{"formula": "transition state of the gas-phase oxygen transfer Mo(EtCp)2 + N2O → MoO(EtCp)2 + N2", "case": "triplet path", "xc": "ωB97X-D3(BJ)", "interatomic distance R(N-O) of the cleaving bond [Å]": 1.48, "MBO of the breaking N–O bond": 0.81, "Mo-O distance (forming bond) [Å]": 2.05, "Mayer bond index for the forming Mo-O bond": 0.64}
{"formula": "product complex of the gas-phase oxygen transfer IrCl3 + N2O → IrOCl3 + N2", "case": "triplet", "xc": "ωB97X-D3(BJ)", "length of the N–O bond that is cleaved in the reaction [Å]": 5.75, "Mayer bond order (MBO) of the N–O bond cleaved during the reaction": 0.00, "d(Ir–O) for the bond formed by the reaction [Å]": 1.69, "Ir-O MBO (bond formed on reaction)": 1.83}